DFT results

r²SCAN+rVV10 predicts that the reaction O-H* + O-SiHMe(OEt)* → (O)2SiHMe* + EtOH (later ligand exchange; following O-H* + SiHMe(OEt)2 → O-SiHMe(OEt)* + EtOH; the grafted Si is bonded to one O of the surface) on amorphous SiO2 with a surface OH density of 4.1 nm⁻² (slab area 1.45 nm² per cell) (remark: one patch of a glass that a learned potential made; the reference surface relaxed to a lower form) has a top of the slab's occupied states referenced to vacuum after the step once any gaseous product has left of -8.15 eV, a lowest unoccupied energy level of the product slab with respect to vacuum, without any gaseous by-product of -1.78 eV and a change in slab dipole per cell along the outward normal from before to after the step, once any volatile product has left of -0.19 e Å.